Calculated properties

[r2SCAN] low-density amorphous InGaZnO4 (5.53 g/cm³), Ga atom (with a share of the trapped electrons; neighbours O at 1.87, 1.87 and 2.04 Å; nearest metal Zn at 2.40 Å; 1.45 Å from the defect) at an O vacancy with one H 2.7 Å away (charge -1; as H on metal; the missing O was bonded to 1 Ga and 2 Zn; the metals nearest to the vacant site are Ga at 1.4 Å, Zn at 1.8 Å, Ga at 2.9 Å, Zn at 3.4 Å and Ga at 3.7 Å) (remark: not checked against measurements; a learned potential made the glass; metals trap two of the electrons, and in HSE06 such forms are almost never as stable as charge +1; without the cell's charged background, about 0.2 eV higher per unit of positive charge; with the core hole its sign may differ): ΔE_B(Ga 1s, initial state) with respect to the pristine-film Ga average = -0.35 eV, initial-state Ga 1s core-level binding energy shift relative to the same atom in the defect-free structure = -0.20 eV
[r2SCAN+rVV10] hydroxylated wurtzite ZnO(0001), with 5.6 bridging OH per nm², band of the O-H stretch of weakly hydrogen-bonded OH bonded to three Zn (one mode per cell) at the reacting site after the step O-H* + MoO2Cl2 → O-MoO2Cl* + HCl, 1.1 nm² cell (remark: such values missed their lab check in r2SCAN+rVV10; the slab has an unscreened polarization field; the product may have lower forms; rough for a hydrogen-bonded group): 0→1 transition wavenumber (Morse oscillator estimate) = 3595 cm⁻¹
[r2SCAN] Si2N2O [Cmc21], C migration by the interstitial mechanism, path: the lowest for long-range travel, charge 0 (remark: a rival form or path lies close; not checked against measurements): migration energy E_m at ΔV/V_0 = -1.5% (hydrostatic) = 3.544 eV, migration energy E_m at ΔV/V_0 = +1.5% (hydrostatic) = 3.457 eV, hopping barrier for (001) biaxial strain of -2% = 3.593 eV, hopping barrier for (001) biaxial strain of +2% = 3.458 eV, E_m under [100] uniaxial stress at -1% strain = 3.500 eV, E_m under [100] uniaxial stress at +1% strain = 3.497 eV
[HSE06] rhombohedral Bi2Se3 [R-3m], Rh on Bi's site: nearest-neighbour Rh–Se distance, charge state 0 = 2.51 angstrom, Rh displacement from the ideal lattice site, charge state 0 = 0.34 angstrom